First-principles data

Compound  Space group  Theory  Result
Al4SiC4  P63mc  HSE06 with spin–orbit coupling  n$_{i}$ at 900 K 1.1e+15 cm^-3
In$_{2}$BaAs$_{2}$  #10  HSE06 with spin–orbit coupling  n$_{i}$ at 300 K 6.7e+12 cm^-3
GaInAg$_{2}$O$_{4}$  #164  HSE06 with spin–orbit coupling  n$_{i}$ at 900 K 3.6e+15 cm^-3
Ba$_{2}$TeSe  #59  HSE06 with spin–orbit coupling  n$_{i}$ at 900 K 1.2e+14 cm^-3
CaSr$_{4}$Te$_{5}$  #139  HSE06 with spin–orbit coupling  n$_{i}$ at 900 K 1.3e+14 cm^-3
BeNaSb  #194  HSE06 with spin–orbit coupling  n$_{i}$ at 600 K 3.5e+14 cm^-3
AsSeI  #14  HSE06 with spin–orbit coupling  n$_{i}$ at 900 K 1.2e+15 cm^-3
YLa$_{4}$N$_{5}$  #79  HSE06 with spin–orbit coupling  n$_{i}$ at 600 K 5.8e+15 cm^-3; n$_{i}$ at 900 K 2.6e+17 cm^-3
AlAsS$_{3}$  #12  HSE06 with spin–orbit coupling  n$_{i}$ at 900 K 1.3e+15 cm^-3
In$_{5}$AgSe$_{8}$  #111  HSE06 with spin–orbit coupling  n$_{i}$ at 600 K 5.5e+14 cm^-3
Pb$_{2}$O$_{3}$  #63  HSE06 with spin–orbit coupling  n$_{i}$ at 900 K 1.4e+15 cm^-3
NaP$_{15}$  #2  HSE06 with spin–orbit coupling  n$_{i}$ at 900 K 1.3e+15 cm^-3
CuLaBaSe$_{3}$  #63  r2SCAN with spin–orbit coupling  n$_{i}$ at 600 K 1.1e+14 cm^-3
AlInSrTe$_{4}$  #125  HSE06 with spin–orbit coupling  n$_{i}$ at 600 K 1.9e+14 cm^-3
Ca$_{3}$Ge$_{2}$P$_{4}$  #14  HSE06 with spin–orbit coupling  n$_{i}$ at 600 K 1.1e+14 cm^-3
ZnYPO  #166  HSE06 with spin–orbit coupling  n$_{i}$ at 900 K 4.7e+14 cm^-3